With HSE, we obtain for Zn2Cd4Se2Te3S (P1, no. 1) (biaxially strained by +2% in the (100) plane) a calculated band gap of 1.59 eV.